With DFT-HSE06, we obtain for the (11-20) Ni3Si4 surface (space group R-3m) (film thickness 5.4 Å) a work function of 5.01 eV. Calculations on the (101) AlPb2Ti5 surface (space group I4/mcm) (film thickness 9.3 Å) with HISS yield a work function of 3.90 eV. Calculations on the (11-20) surface of Ba2SrAg (space group R3m) (6.8 Å film) with r2SCAN+D3(BJ)-ATM yield a work function of 2.46 eV. With DFT-PBEsol, we obtain for the (001) Sc2SeSi surface (space group Cmcm) (film thickness 7.4 Å) a work function of 3.57 eV.